First-principles data

Within r2SCAN+D3(BJ), a Sb-for-S substitution (site 2 of 3) in Zn6S3Se2Te [Cm, monoclinic] (1 in 9) is found to have a substitutional energy of 3.00 eV.
A Ga-for-Zn substitution in ZnCu2SiSTe3 [Cm, monoclinic] (1 in 4) was studied in N12, where its substitutional energy equals 0.74 eV.
Within PBEsol, a Si-for-In substitution (next to 2 P and 2 Sb) in ordered InP0.75Sb0.25 [Pmm2, orthorhombic] (1 in 16) is found to have a substitutional energy of 0.93 eV.
Within PET-MAD-S 1.6 (machine-learned potential), an Ir-for-Pt substitution in Cu3Au-type InPt3 (1 in 24) is found to have a substitutional energy of 0.89 eV.